Calculated properties

| formula | theory | remark | density [g/cm3] | average number of nearest neighbors per atom | avg. bond length [Å] | formation energy E_f [eV/atom] |
|---|---|---|---|---|---|---|
| melt-quenched amorphous WZrAlCu (atomic ratio W:Zr:Al:Cu = 53:28:14:5) | r²SCAN | a learned potential made the glass | 12.044 | 12.407 | 2.945 | 0.164 |